Simulation summary

## scandium indium sulfide (ScIn₃S₆) in #141
r2SCANh results
remark: the crystal is unstable
energy to give off solid S: 0.874 eV per S atom

## copper mercury aluminum sulfide (CuHg₂AlS₄) in #121
DFT (r2SCAN) results
remark: the crystal is unstable
energy to give off solid S: 0.35 eV per S atom

## potassium platinum sulfide (KPt₂S₃) in #166
DFT (r2SCAN) results
energy to give off solid S: 0.85 eV per S atom
mass that the first step gives off as S: 3.1 %